[r²SCAN with half a core hole] underdense amorphous InGaZnO4 of density 5.24 g/cm³, O atom (neighbours Zn at 2.01 Å (which has 4 O), Zn at 2.01 Å (4 O), In at 2.15 Å (6 O), In at 2.24 Å (6 O); 2.38 Å from the defect) at an O vacancy (charge +2; the missing O was bonded to 2 In and 1 Zn; nearest metals In at 2.0 Å, In at 2.1 Å, Zn at 2.3 Å, Ga at 3.1 Å and Zn at 3.2 Å), broadening = 1 eV, energy calibrated to expt. ZnO peak (remark: not checked against measurements; a learned potential made the glass; includes a lasting rearrangement of the glass): maximum cross-section σ_max of the 1st of 3 O K-edge absorption peaks = 1.38 Mb, X-ray absorption cross-section σ at the 2nd of 3 O K-edge peaks = 0.96 Mb, O K-edge NEXAFS cross section at the 3rd of 3 maxima = 0.71 Mb